Computed values

According to r²SCAN+rVV10//rev-vdW-DF2, solid C4H10BCl3O (SMILES CC[O+](CC)[B-](Cl)(Cl)Cl) (molecular crystal, space group Pbcn, 8 formula units per primitive cell) (remark: the same calculation in rev-vdW-DF2 missed its lab check on differences between like compounds) has a ΔE_sub (static, no vibrations) of 100.7 kJ/mol and a latent heat of sublimation at 298 K of 95.9 kJ/mol.